Calculated properties

Si(100)-(2×1), with one H on each dimer atom, carrying the product of MoOF4 → MoOF4* (with new covalent bonds, with further changes of bonds), H2 adsorbed, at a gas pressure of 10 Pa, in a 1.18 nm² simulation cell
functional: transition-state theory on optB88-vdW//r2SCAN+rVV10
remark: not checked against measurements; the precursor's own reaction is doubtful
log10 of the fractional coverage of physisorbed or chemisorbed intact molecules in equilibrium with the gas at 250 °C, not counting reactions: -9.0

clean TiN (100) facet, bis(ethylcyclopentadienyl)ruthenium adsorbed on a full inhibitor layer of p-toluidine (bound by toluidine → C7H8N* + ½ H2; 5.6 per nm²), less one molecule per cell,, surface cell area 1.78 nm²
functional: transition-state theory on rev-vdW-DF2//r2SCAN+rVV10
remark: not checked against measurements; with estimated vibrations
log10 of the molecular desorption rate constant in s⁻¹ at 150 °C: 11.8

pristine W(110), reaction [C4H9S]* + Hf(MeCp)2Me(OMe) → Me* + [C4H9S]Hf(MeCp)2(OMe) (Hf(MeCp)2Me(OMe) = methoxo(methyl)bis(methylcyclopentadienyl)hafnium) at a full inhibitor layer of butanethiol (bound by BuSH → C4H9S* + ½ H2; 6.1 per nm²), surface cell area 1.48 nm²
functional: rev-vdW-DF2//r2SCAN+rVV10
remark: not checked against measurements; an inhibitor lifts off the surface, over an unknown barrier; from a constrained structure, not a true saddle
transition-state energy relative to the separated reactants: 8.55 eV
activation energy from the adsorbed state: 9.04 eV

pristine Mo(110), dicarbonyl(methylcyclopentadienyl)(nitrosyl)molybdenum adsorbed on a full inhibitor layer of aniline (bound by aniline → C6H6N* + ½ H2; 2.6 per nm²), surface cell area 1.54 nm²
functional: optB88-vdW//r2SCAN+rVV10
remark: not checked against measurements
adsorption energy for molecular (undissociated) adsorption, negative if favorable: -0.85 eV

pristine Cu(111), reaction [C4H10O3Si]H* + Ru(EtCp)2 → [C4H10O3Si]Ru(EtCp)* + EtCpH (Ru(EtCp)2 = bis(ethylcyclopentadienyl)ruthenium) at a full inhibitor layer of butyltrihydroxysilane (bound by Si(nBu)(OH)3 → SiC4H11O3* + ½ H2; 5.4 per nm²), less one molecule per cell,, at a gas pressure of 10 Pa, in a 1.48 nm² simulation cell
functional: transition-state theory on rev-vdW-DF2//r2SCAN+rVV10
remark: not checked against measurements; from a constrained structure, not a true saddle; the final products' energy is unknown; the reference layer relaxed to a lower form; with estimated vibrations
log10 of the net rate per site in s⁻¹ at 150 °C, ignoring competing reactions: -50.4
log10 of the net rate per site in s⁻¹ at 250 °C, ignoring competing reactions: -40.9
log10 of the net rate per site in s⁻¹ at 350 °C, ignoring competing reactions: -34.4

a-HfO2 with an OH site density of 6.7 sites/nm², reaction [C8H17O3P]* + HfCl4 → Cl* + [C8H17O3P]HfCl3* at a full inhibitor layer of octylphosphonic acid (bound by OctPO3H2 + OH* → PC8H17O3* + H* + H2O; 5.0 per nm²), at a gas pressure of 10 Pa, in a 1.19 nm² simulation cell
functional: transition-state theory on ωB97M-V//r2SCAN+rVV10
remark: not checked against measurements; one patch of a glass that a learned potential made; the reference layer relaxed to a lower form; the top may be a constrained point on the way into the layer; with estimated vibrations
Arrhenius activation energy Ea with the adsorbed state as initial state, T = 250 °C: 1.22 eV
log10 k_fwd (k_fwd in s⁻¹, adsorbed reactant) at 250 °C: -0.4
log10 of the backward rate constant (s⁻¹) at 250 °C: 5.3
log10 of the site-normalized forward reaction rate in s⁻¹ at 250 °C, treating the reaction as irreversible: -9.9

hydroxylated ZrO2(-111) in the monoclinic phase, with 4.5 bridging OH/nm², reaction Zr(NMe2)4 → Zr(NMe2)3* + NMe2* (Zr(NMe2)4 = tetrakis(dimethylamido)zirconium) at a full inhibitor layer of aniline (bound by aniline + OH* → C6H6N* + H2O; 2.3 per nm²), less one molecule per cell,, at a gas pressure of 10 Pa, in a 1.33 nm² simulation cell
functional: transition-state theory on optB88-vdW//r2SCAN+rVV10
remark: not checked against measurements; other bonds change too; the product can fall back, so it assumes a further step that takes 1 s; with estimated vibrations
log10 of the net rate per site in s⁻¹ at 150 °C, ignoring competing reactions: 4.2
log10 of the net rate per site in s⁻¹ at 250 °C, ignoring competing reactions: 3.8
log10 of the net rate per site in s⁻¹ at 350 °C, ignoring competing reactions: 0.0

H-terminated Si0.5Ge0.5(100)-(2×1) (one H per dimer atom), reaction Ge-H* + SiCl4 → Ge-Cl* + SiHCl3, at a gas pressure of 10 Pa, in a 1.22 nm² simulation cell
functional: transition-state theory on r2SCAN+rVV10
remark: this method missed its lab check on sticking probabilities; one random arrangement of the alloy
Arrhenius activation energy Ea with the adsorbed state as initial state, T = 250 °C: 1.55 eV
log10 A (s⁻¹), reaction from the adsorbed state, 250 °C: 12.2
log10 k_fwd (k_fwd in s⁻¹, adsorbed reactant) at 250 °C: -2.8
log10 of the backward rate constant (s⁻¹) at 250 °C: -2.2
log10 of the reactive uptake coefficient at 250 °C: -16.4